First-principles data

formula & symmetry & case & theory & result \\
\hline
MoPt4 intermetallic & #87 & (100) slab, 12.4 Å thin film & DFT (PBEsol) & γ_surf 2.84 J/m2 \\
ordered AgTe0.5S0.5(100) surface & #36 & 4.4 Å thin film & HSE06 hybrid DFT & ionisation energy 5.51 eV \\